Calculated properties

* PtPdSi₂ (Pmc2₁, no. 26): r²SCAN formation energy -0.60 eV per atom
* BaGe3TeSe3 (Cm): r²SCAN (remark: doubtful: it includes the strain energy of another functional's geometry) formation energy -0.61 eV per atom
* Cd₅HgS₂Se₄ (P3, no. 143): PBEsol formation energy -0.52 eV per atom
* Ta2MoWSe8 (Pm): rev-vdW-DF2 formation energy -0.70 eV per atom
* CaZn₄Al₂ (I4/mmm, no. 139): optB86b-vdW (remark: doubtful: it includes the strain energy of another functional's geometry) formation energy -0.16 eV per atom
* SnGe3 (Cmcm): MACE-MPA-0 (machine-learned potential) formation energy 0.04 eV per atom
* Ba8Pt3S (R-3m): r2SCAN+rVV10 formation energy -0.88 eV per atom
* Ag₅Cu₄ (P31m, no. 157): HSE06 (remark: doubtful: it includes the strain energy of another functional's geometry) formation energy 0.09 eV per atom
* CsAlTe₂ (C2/c, no. 15): HSE06 formation energy -0.99 eV per atom
* In₆AlP₇ (R3m, no. 160): r2SCAN+D4 formation energy -0.41 eV per atom
* MnPd₂Au₃Ni₆ (Pmm2, no. 25): MACE-MPA-0 (machine-learned potential) formation energy 0.08 eV per atom
* Zn2CdHgTeSe3 (Cm): r²SCAN formation energy -0.60 eV per atom
* Mg₃ZnTe₄ (Cm, no. 8): HSE06 (remark: doubtful: it includes the strain energy of another functional's geometry) formation energy -0.92 eV per atom
* GaBiTe2 (R-3m): LDA (remark: doubtful: it includes the strain energy of another functional's geometry) formation energy -0.17 eV per atom
* Pt₅NiGe₄ (Amm2, no. 38): HSE06 (remark: doubtful: it includes the strain energy of another functional's geometry) formation energy -0.53 eV per atom
* HfZrGe₂O₈ (P1̄, no. 2): r²SCAN formation energy -2.76 eV per atom